When omeiite (OsAs2) is calculated with DD-RSH-CAM with spin-orbit coupling, the calculated band gap is 1.09 eV. Measurements on OsAs2 (Pnnm) find an optical gap of 0.9 eV (298 K, approximate, diffuse reflectance).
When BaHgF4 (space group R-3m, No. 166) is calculated with HSE06, the calculated band gap is 4.20 eV.
When CsBi3S5 (space group Pnma, No. 62) is calculated with HSE06, the calculated band gap is 1.98 eV.
When Cs3GaWO6 (space group P-1, No. 2) is calculated with HSE06, the calculated band gap is 4.99 eV.
When Ir2S3 (space group Pbcn) is calculated with HSE06, the calculated band gap is 1.78 eV.
When Hf2TiGeO8 (space group I-4, No. 82) is calculated with DD-RSH-CAM with spin-orbit coupling, the calculated band gap is 6.16 eV.
We ran DD-r2SCANH with spin-orbit coupling on Sn2TeI2 (space group R-3m, No. 166) and found that its calculated band gap is 1.14 eV.
When MoBeB4 (space group P6/mmm) is calculated with PBE, the calculated band gap is 0.00 eV.
We ran HSE06+D3 on BiOBr (space group Cmcm, No. 63) and found that its calculated band gap is 3.22 eV. Experimentally, BiOBr (P4/nmm) has a band gap of 2.87 eV.
When tetragonal TlSe (space group I4/mcm) is calculated with HSE06, the calculated band gap is 0.72 eV. Experiment gives TlSe (I4/mcm) a band gap of 0.73 eV (tetragonal, single crystal, indirect, optical absorption).
When BiAlO3 (space group P4mm, No. 99) is calculated with r²SCAN, the calculated band gap is 2.34 eV.
When BiSbSe2S (space group R3m, No. 160) is calculated with HSE06, the calculated band gap is 0.55 eV.
When RaPtO2 (space group Cmcm) is calculated with HSE06, the calculated band gap is 3.21 eV.
We ran r²SCAN on ordered Ba0.75Ca0.25Br2 (space group P-43m, No. 215) and found that its calculated band gap is 5.18 eV.
We ran HSE06 on Cs2LiCl3 (space group Cmcm, No. 63) and found that its calculated band gap is 6.63 eV.
We ran r²SCAN on Cs2CuAuS3 (space group Pmma, No. 51) and found that its calculated band gap is 0.35 eV.
When Li6BeO4 (space group Cmcm, No. 63) is calculated with an optimally tuned hybrid, the calculated band gap is 8.85 eV.
We ran HSE06 on Pr2Hf2O7 (space group Fd-3m, No. 227) (remark: 4f levels left out) and found that its calculated band gap is 5.66 eV.
When Tl4MoO5 (space group I4) is calculated with r²SCAN, the calculated band gap is 2.32 eV.
We ran DD-r2SCANH with spin-orbit coupling on CsGaS2-mC16 and found that its calculated band gap is 5.57 eV.
We ran r2SCAN+rVV10 on BaPbCl2F2 (space group P4mm, No. 99) and found that its calculated band gap is 4.43 eV.
When Ba3WO6 (space group Fm-3m, No. 225) is calculated with HSE06, the calculated band gap is 4.09 eV.
We ran HSE06 on KSnBr3 (space group Cmcm, No. 63) and found that its calculated band gap is 2.73 eV.
We ran HSE06 on ordered LiBr1.5Cl0.5O2 (space group P2, No. 3) and found that its calculated band gap is 3.47 eV.
When Ca2IrSiCl (space group R3m) is calculated with r2SCAN+rVV10, the calculated band gap is 0.00 eV.
We ran r2SCAN+rVV10 on NaHg2InO4 (space group C2/m) and found that its calculated band gap is 1.70 eV.
When K2AlHF4 (space group P4/mmm, No. 123) is calculated with HSE06, the calculated band gap is 7.44 eV.
We ran HSE06 on chalcopyrite ZnSnAs2 (space group I-42d, No. 122) and found that its calculated band gap is 0.67 eV. Measurements on ZnSnAs2 (I-42d) find a band gap of 0.7 eV.
When HgHCO3 (space group P-1, No. 2) is calculated with HSE06+D3, the calculated band gap is 4.68 eV.
When ZnGaSnP3 (space group C2221) is calculated with HSE06, the calculated band gap is 1.89 eV.
When SrGa2SbH2 (space group Cm, No. 8) is calculated with r²SCAN, the calculated band gap is 1.00 eV.
We ran DD-r2SCANH with spin-orbit coupling on CsIF (space group I4/mmm, No. 139) and found that its calculated band gap is 4.12 eV.